Calculated properties

The neutral V_P defect (site 2 of 7) in B3Ga4P7 in Cm (pure-element reservoirs, 42-atom supercell) was studied in DFT-r2SCAN, where its E_form equals 3.27 eV.